| formula | symmetry | case | theory | calculated lowest direct bandgap [eV] | E_strained − E_unstrained [meV per atom] | average of the two in-plane principal stresses (tension taken as positive) [GPa] | experiment |
|---|---|---|---|---|---|---|---|
| rock-salt PbSe | Fm-3m | +2.4% biaxial strain in the (110) plane | HSE06 | 0.856 | 9.611 | 2.110 | unstrained PbSe (rocksalt, Fm-3m): smallest direct gap = 0.29 eV (300 K, direct) |